With Boltzmann equation in r2SCAN+U, we obtain for CaVO2 [Fd-3m, No. 227] (temperature: 300) a mean relative phonon linewidth at room temperature (r2SCAN+U) of 0.7 %.
With Boltzmann equation in r2SCAN+U, we obtain for orthorhombic trinickel bis(arsenate) a mean relative phonon linewidth at room temperature (r2SCAN+U) of 1.3 %.